Computed values

r²SCAN run on Co8RhS8 (Fm-3m), dilute N solute on S's site finished: solution energy at the solubility limit = 0.51 eV, relaxation volume ΔV_rel = -5.9 Å³ per solute atom
r²SCAN run on FeTi2P3O12 (R-3c), (10-11) surface plane, terminated by Ti over O finished: work function Φ = 4.1 eV